{"formula": "InGeO3", "sg": "P-31m", "xc": "r²SCAN", "lattice thermal conductivity in its best direction at 300 K by the Boltzmann equation in r2SCAN [W/(m K)]": 23.51}
{"formula": "Mg2SnGeP4", "sg": "I-4, #82", "xc": "r²SCAN", "lattice thermal conductivity in its best direction at 300 K by the Boltzmann equation in r2SCAN [W/(m K)]": 19.37}